compound & case & method & remark & stable charge state q for all Fermi levels in the gap of the WS$_{2}$ monolayer [e] \\
\hline
an O dangling bond (backed by two Hf) with F in place of the O near the interface of amorphous HfO2 on monolayer WS2 & 1.5 Å into the amorphous HfO2 from interface 2 & r2SCAN+rVV10 & one site in one model; shallow levels aren't counted & 0.00 \\